Simulation summary

At the DD-PBE0 on HSE06 geometries level, Ir_i in wurtzite gallium nitride (P63mc) (charge +2, spin 1/2, about Cs symmetry, nucleus: N with 4 Ga at 1.89 to 1.95 Å, 4.05 Å from the atom with the most spin) (remark: this charge is never the stable one) shows a ¹⁴N Fermi contact hyperfine constant of 7.42 MHz, a nitrogen-14 anisotropic hyperfine parameter (A∥ − a)/2 of 2.24 MHz, a ¹⁴N nuclear quadrupole coupling constant of 0.58 MHz and a Voronoi spin population of the atom of 0.042 electrons. At the DD-PBE0 on HSE06 geometries level, Ga on Al's site next to a vacancy of N in wurtzite AlN (P63mc) (charge +2, spin 1/2, about Cs symmetry, nucleus: N with 3 Al at 1.88 to 1.91 Å and 1 Ga at 1.90 Å, 1.9 Å from the atom with the most spin) shows a ¹⁴N Fermi contact hyperfine constant of 5.51 MHz, a nitrogen-14 anisotropic hyperfine parameter (A∥ − a)/2 of 2.53 MHz, a ¹⁴N nuclear quadrupole coupling constant of 1.49 MHz and a Voronoi spin population of the atom of 0.046 electrons. At the PBEsol on HSE06 geometries level, the N_O–Li_Ga complex in β-gallium(III) oxide (charge 0, spin 1/2, on the O site with 3 Ga at a mean 1.91 Å and the Ga site with 6 O at a mean 2.00 Å, about C1 symmetry, nucleus: N with 1 O at 1.36 Å and 2 Ga at 1.94 to 2.11 Å, part of the defect and with the most spin) shows a ¹⁴N Fermi contact hyperfine constant of 23.8 MHz, a nitrogen-14 anisotropic hyperfine parameter (A∥ − a)/2 of 34.0 MHz, a ¹⁴N nuclear quadrupole coupling constant of -4.61 MHz and a Voronoi spin population of the atom of 0.655 electrons. According to DFT-HSE06, C on N's site next to a vacancy of B in BN (F-43m) (charge 0, spin 1, about C3v symmetry, nucleus: N with 3 B at 1.53 Å, with the most spin, mean of 3 alike) has a ¹⁴N Fermi contact hyperfine constant of 25.4 MHz, a nitrogen-14 anisotropic hyperfine parameter (A∥ − a)/2 of 15.1 MHz, a ¹⁴N nuclear quadrupole coupling constant of 2.22 MHz, a η_EFG of 0.02, a Voronoi spin population of the atom of 0.566 electrons and an integrated s spin density inside the atomic PAW sphere of 0.025 electrons. According to DD-PBE0 on HSE06 geometries, Al on Si's site next to Si on N's site in beta-Si3N4 (P63/m) (charge +1, spin 1/2, on the N site with 3 Si at a mean 1.73 Å, about C1 symmetry, nucleus: N with 2 Si at 1.68 to 1.71 Å and 1 Al at 1.79 Å, 2.67 Å from the atom with the most spin) (remark: this charge is never the stable one) has a ¹⁴N Fermi contact hyperfine constant of 26.3 MHz, a nitrogen-14 anisotropic hyperfine parameter (A∥ − a)/2 of 5.14 MHz and a Voronoi spin population of the atom of 0.099 electrons. At the r²SCAN on HSE06 geometries level, the P_Si–B_Si complex in Si2N2O (disilicon dinitride oxide) (Cmc21) (charge +1, spin 1/2, about C1 symmetry, nucleus: N with 1 B at 1.66 Å and 2 Si at 1.81 to 1.82 Å, with the most spin) (remark: not fully relaxed; in a test radical the isotropic part was over 25% off the all-electron value) shows a ¹⁴N Fermi contact hyperfine constant of 49.7 MHz and a nitrogen-14 anisotropic hyperfine parameter (A∥ − a)/2 of 35.3 MHz. According to DD-PBE0 on HSE06 geometries, the N_O–Mg_Al complex in α-aluminum oxide (R-3c) (charge +3, spin 1/2, about C1 symmetry, nucleus: N with 2 O at 1.34 to 1.35 Å and 1 Mg at 2.11 Å, part of the defect and with the most spin) has a ¹⁴N Fermi contact hyperfine constant of 45.4 MHz, a nitrogen-14 anisotropic hyperfine parameter (A∥ − a)/2 of 41.5 MHz, a ¹⁴N nuclear quadrupole coupling constant of 4.79 MHz and a Voronoi spin population of the atom of 0.672 electrons. At the PBEsol on HSE06 geometries level, the Zr_La–N_O complex in hexagonal lanthana (P-3m1) (charge +1, spin 1/2, on the O site with 6 La at a mean 2.73 Å, about C1 symmetry, nucleus: N with 1 Zr at 2.34 Å, 5 La at 2.64 to 3.26 Å and 1 O at 2.65 Å, part of the defect and with the most spin) (remark: this charge is never the stable one) shows a ¹⁴N Fermi contact hyperfine constant of 15.8 MHz, a nitrogen-14 anisotropic hyperfine parameter (A∥ − a)/2 of 31.9 MHz, a ¹⁴N nuclear quadrupole coupling constant of 5.10 MHz and a Voronoi spin population of the atom of 0.775 electrons. According to r²SCAN on HSE06 geometries, the N_O–Al_Si complex in ZrSiO4 (zirconium silicate) (I41/amd) (charge +3, spin 1/2, about C1 symmetry, nucleus: N with 1 O at 1.16 Å, part of the defect and with the most spin) (remark: in a test radical the isotropic part was over 25% off the all-electron value) has a ¹⁴N Fermi contact hyperfine constant of 34.8 MHz and a nitrogen-14 anisotropic hyperfine parameter (A∥ − a)/2 of 42.4 MHz.